Simulation summary

We ran PET-OMat-S (machine-learned potential) on Mo2Ru3 (I4/mmm) (remark: doubtful: the cell is unstable against strain in DFT) and found that its elastic constant C11 is 227.3 GPa, its elastic constant C12 is 357.4 GPa, its elastic constant C13 is 195.3 GPa, its elastic constant C33 is 309.2 GPa and its elastic constant C44 is 92.48 GPa. When RbNaS (F-43m) is calculated with DFT-r2SCAN, the elastic constant C11 is 37.82 GPa, the elastic constant C12 is 13.20 GPa and the elastic constant C44 is -3.65 GPa. We ran PET-OMAD-S (machine-learned potential) on IrZnCuGa (F-43m) (remark: doubtful: the cell is unstable against strain in DFT) and found that its elastic constant C11 is 161.0 GPa, its elastic constant C12 is 176.6 GPa and its elastic constant C44 is 87.03 GPa. When K2SrSiO4 (I-42m) is calculated with SevenNet-l3i5 (machine-learned potential), the elastic constant C11 is 98.83 GPa, the elastic constant C12 is 0.70 GPa, the elastic constant C13 is 18.79 GPa, the elastic constant C33 is 148.0 GPa and the elastic constant C44 is 6.15 GPa. When Mg2HgSn (Fm-3m) is calculated with BLYP, the elastic constant C11 is 54.24 GPa, the elastic constant C12 is 12.24 GPa and the elastic constant C44 is -5.13 GPa. When AuCuSb (F-43m) is calculated with PET-OMat-S (machine-learned potential), the elastic constant C11 is 75.20 GPa, the elastic constant C12 is 88.92 GPa and the elastic constant C44 is -6.95 GPa. We ran SevenNet-0 (machine-learned potential) on Ti4RhAu3 (I4/mmm) and found that its elastic constant C11 is 125.5 GPa, its elastic constant C12 is 154.7 GPa, its elastic constant C13 is 150.8 GPa, its elastic constant C33 is 220.2 GPa and its elastic constant C44 is 45.16 GPa. We ran DFT-PBEsol on Sr2LaFeO6 (Fm-3m) (remark: not the ground state) and found that its elastic constant C11 is 266.8 GPa, its elastic constant C12 is 75.74 GPa, its elastic constant C44 is -29.23 GPa and its largest spin moment on one atom is 2.341 μB. When PdAuAgIn2 (P3m1) is calculated with MACE-MPA-0 (machine-learned potential), the elastic constant C11 is 94.54 GPa, the elastic constant C12 is 76.83 GPa, the elastic constant C13 is 49.06 GPa, the elastic constant C33 is 137.7 GPa and the elastic constant C44 is 18.56 GPa. We ran SevenNet-l3i5 (machine-learned potential) on PtRhAl2 (I-4m2) and found that its elastic constant C11 is 250.2 GPa, its elastic constant C12 is 234.0 GPa, its elastic constant C13 is 127.2 GPa, its elastic constant C33 is 250.0 GPa and its elastic constant C44 is -13.26 GPa. When FrBiBr6 (R-3) is calculated with DFT-PBEsol, the elastic constant C11 is 17.52 GPa, the elastic constant C12 is 6.54 GPa, the elastic constant C13 is 9.80 GPa, the elastic constant C33 is 31.80 GPa and the elastic constant C44 is -0.65 GPa. When KMgRhH6 (F-43m) is calculated with MACE-MPA-0 (machine-learned potential) (remark: doubtful: the cell is unstable against strain in DFT), the elastic constant C11 is 74.97 GPa, the elastic constant C12 is 29.64 GPa and the elastic constant C44 is -114.5 GPa. We ran DFT (LDA) on Na2TlPSe4 (I-42m) (remark: doubtful: the cell is unstable against strain in DFT) and found that its elastic constant C11 is 50.50 GPa, its elastic constant C12 is 22.06 GPa, its elastic constant C13 is 16.48 GPa, its elastic constant C33 is 32.47 GPa and its elastic constant C44 is -3.40 GPa. We ran MACE-MPA-0 (machine-learned potential) on YHf2NbO8 (I-4) (remark: doubtful: the cell is unstable against strain in DFT) and found that its elastic constant C11 is 321.9 GPa, its elastic constant C12 is 108.8 GPa, its elastic constant C13 is 90.85 GPa, its elastic constant C33 is 275.6 GPa and its elastic constant C44 is 25.36 GPa. When AgRhSe2 (R3m) is calculated with PET-OMAD-S (machine-learned potential), the elastic constant C11 is 114.4 GPa, the elastic constant C12 is 69.37 GPa, the elastic constant C13 is 77.81 GPa, the elastic constant C33 is 104.3 GPa and the elastic constant C44 is -17.01 GPa. We ran MACE-MPA-0 (machine-learned potential) on MgCrO2 (P4/mmm) (remark: not the ground state) and found that its elastic constant C11 is 211.3 GPa, its elastic constant C12 is 52.16 GPa, its elastic constant C13 is 123.3 GPa, its elastic constant C33 is 243.4 GPa and its elastic constant C44 is 86.17 GPa. When AlGa2Ge (P4/mmm) is calculated with PET-OMAD-S (machine-learned potential), the elastic constant C11 is 81.80 GPa, the elastic constant C12 is 62.68 GPa, the elastic constant C13 is 50.63 GPa, the elastic constant C33 is 75.44 GPa and the elastic constant C44 is -1.13 GPa. When SrHgCu2As2 (P-3m1) is calculated with PET-OMat-S (machine-learned potential), the elastic constant C11 is 118.0 GPa, the elastic constant C12 is 62.05 GPa, the elastic constant C13 is 44.72 GPa, the elastic constant C33 is 57.21 GPa and the elastic constant C44 is -24.27 GPa. We ran DFT-PBEsol on SrSnN2 (I-42d) (remark: doubtful: the cell is unstable against strain in DFT) and found that its elastic constant C11 is 225.6 GPa, its elastic constant C12 is 65.57 GPa, its elastic constant C13 is 67.69 GPa, its elastic constant C33 is 74.83 GPa and its elastic constant C44 is 48.60 GPa. When MgTa2Ti (P4/mmm) is calculated with EAM (force field), the elastic constant C11 is 258.4 GPa, the elastic constant C12 is 16.68 GPa, the elastic constant C13 is 94.62 GPa, the elastic constant C33 is 178.5 GPa and the elastic constant C44 is 50.05 GPa. We ran PET-OMat-S (machine-learned potential) on Cd4Bi (P-3m1) and found that its elastic constant C11 is 31.82 GPa, its elastic constant C12 is 38.96 GPa, its elastic constant C13 is 35.47 GPa, its elastic constant C33 is 65.64 GPa and its elastic constant C44 is 2.56 GPa. We ran SevenNet-0+D3(BJ) (machine-learned potential) on scheelite LuNbO4 (remark: doubtful: the cell is unstable against strain in DFT) and found that its elastic constant C11 is 272.3 GPa, its elastic constant C12 is 118.3 GPa, its elastic constant C13 is 73.78 GPa, its elastic constant C33 is 229.4 GPa and its elastic constant C44 is 38.67 GPa. We ran MACE-MPA-0 (machine-learned potential) on InCu3O2 (R-3m) and found that its elastic constant C11 is 59.51 GPa, its elastic constant C12 is 50.21 GPa, its elastic constant C13 is 29.79 GPa, its elastic constant C33 is 43.34 GPa and its elastic constant C44 is -4.94 GPa. We ran DFT-PBEsol on ScZrIr2 (Fm-3m) (remark: doubtful: the cell is unstable against strain in DFT) and found that its elastic constant C11 is 150.8 GPa, its elastic constant C12 is 216.0 GPa and its elastic constant C44 is 77.41 GPa. When ScWN3 (R3c) is calculated with DFT-PBEsol (remark: doubtful: the cell is unstable against strain in DFT), the elastic constant C11 is 386.1 GPa, the elastic constant C12 is 202.4 GPa, the elastic constant C13 is 128.1 GPa, the elastic constant C33 is 266.0 GPa and the elastic constant C44 is 16.65 GPa. When MgCrO4 (I4_1/amd) is calculated with DFT-PBEsol (remark: doubtful: the cell is unstable against strain in DFT), the elastic constant C11 is 177.7 GPa, the elastic constant C12 is 72.36 GPa, the elastic constant C13 is 76.01 GPa, the elastic constant C33 is 168.7 GPa and the elastic constant C44 is -68.45 GPa. When Mg2ZrPt4Ge (P4/mmm) is calculated with DFT-PBEsol (remark: doubtful: the cell is unstable against strain in DFT), the elastic constant C11 is 202.7 GPa, the elastic constant C12 is 89.58 GPa, the elastic constant C13 is 157.8 GPa, the elastic constant C33 is 184.3 GPa and the elastic constant C44 is 69.75 GPa. When BaLaN (P4/nmm) is calculated with DFT-HSE06 (remark: doubtful: the cell is unstable against strain in DFT), the elastic constant C11 is 42.08 GPa, the elastic constant C12 is 61.94 GPa, the elastic constant C13 is 8.52 GPa, the elastic constant C33 is 18.05 GPa and the elastic constant C44 is 13.60 GPa. We ran MACE-MPA-0 (machine-learned potential) on KCa4Sb3 (P4/mmm) and found that its elastic constant C11 is 36.51 GPa, its elastic constant C12 is 12.07 GPa, its elastic constant C13 is 8.29 GPa, its elastic constant C33 is 31.86 GPa and its elastic constant C44 is -9.03 GPa. When Al2LaCu (F-43m) is calculated with MACE-MPA-0 (machine-learned potential) (remark: doubtful: the cell is unstable against strain in DFT), the elastic constant C11 is 104.4 GPa, the elastic constant C12 is 49.74 GPa and the elastic constant C44 is -34.08 GPa. We ran SevenNet-0 (machine-learned potential) on Zn5SnSi (P4/mmm) and found that its elastic constant C11 is 71.83 GPa, its elastic constant C12 is 51.54 GPa, its elastic constant C13 is 50.73 GPa, its elastic constant C33 is 63.84 GPa and its elastic constant C44 is -6.30 GPa. We ran optB88-vdW on PbZn3Te4 (P-43m) and found that its elastic constant C11 is 44.20 GPa, its elastic constant C12 is 31.10 GPa and its Poisson's ratio (Hill average) is 0.477.